Ba2PdGa [R3m]
functional: r2SCAN+rVV10
energy of exfoliation: 31.8 meV/Å^2
energy per atom required to isolate a layer from the bulk: 140 meV per atom
single-layer electronic density of states at the Fermi energy: 0.81 per eV per atom
monolayer work function: 2.64 eV
net magnetic moment of the monolayer: 0.40 μB per formula unit

Ni2MnBr6 [C2/m]
functional: r2SCAN+U+rVV10
energy of exfoliation: 13.5 meV/Å^2
energy per atom required to isolate a layer from the bulk: 54 meV per atom
exfoliation energy E_exf referenced to a more stable stacking sequence: 13.7 meV/Å^2
monolayer IP: 6.69 eV

C20H16N4O16Yb2 [P-1]
functional: r2SCAN+rVV10
energy of exfoliation: 48.5 meV/Å^2
energy per atom required to isolate a layer from the bulk: 40 meV per atom
monolayer IP: 5.48 eV

GeSbSe [C2/m]
functional: r2SCAN+rVV10
energy of exfoliation: 23.0 meV/Å^2
energy per atom required to isolate a layer from the bulk: 112 meV per atom
monolayer IP: 4.75 eV

C15H10AgN5O4 [P21]
functional: r2SCAN+rVV10
energy of exfoliation: 16.9 meV/Å^2
energy per atom required to isolate a layer from the bulk: 10 meV per atom
monolayer IP: 5.11 eV
electron affinity of an isolated layer: 2.54 eV

Sb2AsP [Cm]
functional: r2SCAN+rVV10
energy of exfoliation: 29.4 meV/Å^2
energy per atom required to isolate a layer from the bulk: 133 meV per atom
vacuum level difference between the two sides of the monolayer: 0.11 eV

AlPoBr [P21/c]
functional: r2SCAN+rVV10
energy of exfoliation: 12.8 meV/Å^2
energy per atom required to isolate a layer from the bulk: 64 meV per atom
monolayer IP: 6.20 eV
electron affinity of an isolated layer: 3.17 eV

ScBi2 [I4/mmm]
functional: r2SCAN+rVV10
energy of exfoliation: 38.9 meV/Å^2
energy per atom required to isolate a layer from the bulk: 196 meV per atom
single-layer electronic density of states at the Fermi energy: 0.59 per eV per atom
monolayer work function: 3.70 eV
layer thickness between outermost atomic planes: 2.96 Å

ZrP2O6F2 [P-3m1]
functional: r2SCAN+rVV10
energy of exfoliation: 17.2 meV/Å^2
energy per atom required to isolate a layer from the bulk: 40 meV per atom
monolayer IP: 8.29 eV
electron affinity of an isolated layer: 3.40 eV
layer thickness between outermost atomic planes: 6.28 Å

WMoTe4 [Cmm2]
functional: r2SCAN+rVV10
energy of exfoliation: 20.2 meV/Å^2
energy per atom required to isolate a layer from the bulk: 73 meV per atom
exfoliation energy E_exf referenced to a more stable stacking sequence: 22.0 meV/Å^2
monolayer IP: 4.98 eV

P2TeS6 [R3]
functional: r2SCAN+rVV10
energy of exfoliation: 15.0 meV/Å^2
energy per atom required to isolate a layer from the bulk: 55 meV per atom
monolayer IP: 6.40 eV

C6H8AgBrN2 [P21/c]
functional: r2SCAN+rVV10
energy of exfoliation: 19.3 meV/Å^2
energy per atom required to isolate a layer from the bulk: 33 meV per atom
exfoliation energy without layer relaxation: 24.0 meV/Å^2
monolayer IP: 5.08 eV
electron affinity of an isolated layer: 1.99 eV

tantalum(IV) selenide [P63/mmc]
functional: r2SCAN+rVV10
energy of exfoliation: 21.8 meV/Å^2
energy per atom required to isolate a layer from the bulk: 75 meV per atom
monolayer IP: 5.68 eV

CuC3NH4I [P-1]
functional: r2SCAN+rVV10
energy of exfoliation: 14.3 meV/Å^2
energy per atom required to isolate a layer from the bulk: 26 meV per atom
monolayer IP: 4.51 eV

InBrF [C2/m]
functional: r2SCAN+rVV10
energy of exfoliation: 9.1 meV/Å^2
energy per atom required to isolate a layer from the bulk: 30 meV per atom
monolayer IP: 7.18 eV
electron affinity of an isolated layer: 4.16 eV

calcium diiodide [P-3m1]
functional: r2SCAN+rVV10
energy of exfoliation: 10.4 meV/Å^2
energy per atom required to isolate a layer from the bulk: 60 meV per atom
monolayer IP: 7.02 eV